Calculated properties

Formula  Space group  Functional  Cell volume per atom [Å³ per atom]
Y3CI4  P2_1/m  r²SCAN+rVV10  30.6
LiBCl4  I-4  r2SCAN  23.4
Pa2HO3  P-4m2  r2SCAN  13.5
ZnPb2O2I2  C2/m  r²SCAN+rVV10  23.9